At the r2SCAN level, a S-for-O substitution (S_O) (site 1 of 4) in beta-copper(II) orthovanadate (site fraction 1/16) (remark: not the ground state) shows a total magnetic moment per cell of 6 μ_B and a largest on-site spin moment of 0.677 μ_B.
According to HSE12s, a (001)-oriented slab of Cr2TeO6 (≈9-Å-thick layer) has a CBM depth below vacuum of 5.57 eV.
According to BEEF-vdW, the (100) surface of WPt4Cu3 [I4/mmm] (9.7 Å film) has a WF of 5.28 eV.
At the rVV10 level, a two-dimensional crystal of Ga4Se3S [C2/m] (2L) shows a CBM depth below vacuum of 4.55 eV.
According to r²SCAN+D3(BJ), NbWSe4 [Pm] has a density of states within about 0.4 eV of the Fermi energy of 0.426 states/eV per atom.
At the SCAN level, Rb10CuAuO4Te2 [I4/mmm] shows a ΔH_f of -1.21 eV per atom.
At the PBEsol level, neutral antisite Fe on the Mn sublattice (FeMn) in ScMnFe4 [F-43m] (simulation box of 24 atoms) shows a density of states within about 0.4 eV of the Fermi energy of 0.967 states/eV per atom, a spin polarization near E_F of 23.20 %, a total magnetic moment per cell of 38.36 μ_B and a largest on-site spin moment of 3.234 μ_B.
According to PBEsol, a (11-20) slab of SrCuBi [P-6m2] (18.2 Å thick film) has a WF of 3.48 eV.